* CuGaSn$_2$O$_6$ (space group Pmm2), cell parameters taken from CuInSn$_2$O$_6$: HSE03 largest local magnetic moment (spin contribution) 0.290 μB
* ordered In$_{0.4}$Ga$_{0.6}$As (space group Imm2): PET-OMAD-S (machine-learned potential) average volume per atom 24.8 Å3/atom
* Cs3NbO8 (space group I-42m), on the lattice of Rb3NbO8: DFT-PBEsol calculated minimum direct band gap 3.149 eV
* NaBr$_2$F (space group P4/mmm): DFT-PBEsol electron effective mass 0.33 mₑ
* HfZrS$_2$Se$_2$ (space group P-3m1), under biaxial strain of +2% in the (0001) plane, other dimensions fixed: HSEsol calculated energy gap 0.96 eV
* antimony tritelluride (space group R-3m), under biaxial strain of -1.5% in the (0001) plane: PBE+D3(BJ) cell parameter a 4.210 Å, c-axis lattice parameter 30.30 Å, volumetric mass density 6.709 g/cm3, average nearest-neighbor distance 3.021 Å, smallest first-neighbour distance of antimony 2.991 Å, longest Sb bond length in the first coordination shell 3.138 Å; vs expt.: unstrained Sb2Te3 (R-3m): a = 4.26 Å, density 6.5 g/cm³ (300 K)
* FeSi-type RuSi (space group P213): DFT-PBE Hill-averaged shear modulus G$_H$ 99.21 GPa, modulus of elasticity (Hill average) 255.8 GPa, elastic stiffness constant C$_{11}$ 286.4 GPa, elastic stiffness constant C$_{12}$ 160.1 GPa, elastic stiffness constant C$_{44}$ 134.3 GPa
* In$_3$NSb$_2$ (space group P3m1), cell parameters taken from In$_3$NAs$_2$: DFT-PBEsol mean density of states in a window of roughly ±0.2 eV centred on E$_F$ 0.270 states/eV per atom
* In$_2$NiAg$_2$Cu$_7$ (space group Pmm2), cell parameters taken from Pt$_2$NiAg$_2$Cu$_7$: DFT (LDA) mean density of states in a window of roughly ±0.4 eV centred on E$_F$ 0.349 states/eV per atom
* Ga$_3$PAs$_2$ (space group P3m1), cell parameters taken from Al$_3$PAs$_2$: AM05 electron effective mass 0.08 mₑ
* Be2YN2Cl (space group P-6m2), +1.6% biaxial strain in the (0001) plane: DFT-PBEsol electron effective mass 1.08 mₑ
* ordered Hf$_{0.625}$Zr$_{0.375}$Si (space group C2): SevenNet-0 (machine-learned potential) ΔH$_f$ -0.87 eV/atom
* LuGaAl$_2$O$_6$ (space group R3): DFT-PBE average volume per atom 10.2 Å3/atom
* ordered Ga$_{0.5}$Al$_{0.5}$P (space group P-4m2), under uniaxial strain of +1.5% in the [100] direction: DFT-PBEsol strain-induced change in total energy 1.691 meV/atom, uniaxial tensile stress (negative in compression) 1.863 GPa
* BaSrZr$_2$O$_6$ (space group Fm-3m): DFT-PBEsol Hill-averaged shear modulus G$_H$ 96.37 GPa, modulus of elasticity (Hill average) 241.7 GPa, elastic stiffness constant C$_{11}$ 332.7 GPa, elastic stiffness constant C$_{12}$ 79.39 GPa, elastic stiffness constant C$_{44}$ 80.19 GPa
* ReMo2TiS8 (space group #44): PBE+D3(BJ) average volume per atom 17.3 Å3/atom
* Pb$_3$S$_2$Se (space group I4/mmm), under biaxial strain of +0.8% in the (001) plane: HSE06@PBE calculated energy gap 0.81 eV
* GaAlAs2 (space group P3m1), +3.6% biaxial strain in the (0001) plane: GFN1-xTB (tight binding) strain-induced change in total energy 21.73 meV/atom, average in-plane normal stress (+ tensile, − compressive) 3.903 GPa
* TiV$_3$O$_8$ (space group P2/m), under 15 GPa pressure: DFT (r2SCAN) mean density of states in a window of roughly ±0.4 eV centred on E$_F$ 0.383 states/eV per atom, spin polarization near E$_F$ 99.29 %, largest local magnetic moment (spin contribution) 1.257 μB
* InGa$_2$AlAs$_4$ (space group R3m), -3% [0001] uniaxial strain, lateral dimensions fixed: DFT-PBE average nearest-neighbor distance 2.468 Å, smallest first-neighbour distance of aluminum 2.426 Å, longest Al bond length in the first coordination shell 2.496 Å
* GeSi2C2Sn (space group Imm2), +1% uniaxial strain along [010], other dimensions held: DFT (r2SCAN) mean density of states in a window of roughly ±0.2 eV centred on E$_F$ 0.245 states/eV per atom
* BaSrTi2O6 (space group Cm), -1% biaxial strain in the (001) plane: MACE-MPA-0+D3(BJ) (machine-learned potential) lowest zone-center optical phonon frequency (negative if imaginary) -64.74 1/cm
* Zn3S2Se (space group Cm): SCAN (remark: doubtful: it includes the strain energy of another functional's geometry) ΔH$_f$ -0.88 eV/atom
* hexagonal gallium(III) nitride, under uniaxial strain of +1% in the [11-20] direction: DFT-PBE calculated energy gap 1.66 eV; vs expt.: unstrained GaN (2H, P63mc): band gap 3.4 eV